HISS run on MgPb₂Se₃ (P3̄m1) finished: theoretical maximum gap around the Fermi energy = 1.000 eV, theoretical occupied-unoccupied gap = 1.000 eV
HSE06 hybrid DFT run on Cu₂S₃Si (Fdd2), Te_S center (site 3 of 3), 1 in 12 finished: a-axis lattice constant = 7.564 angstrom, b = 22.68 angstrom, c-axis lattice parameter = 10.37 angstrom, mean dopant-site bond length (CN = 4) = 2.554 angstrom, change in average atomic volume = 3.907 %
WC run on Pb2CdSeTe2 (P3m1), (11-20) surface, 10.9 Å film finished: ionization potential (IP) = 4.82 eV
vdW-DF-cx run on N₂TiV (P4/mmm) finished: bulk modulus K = 308 GPa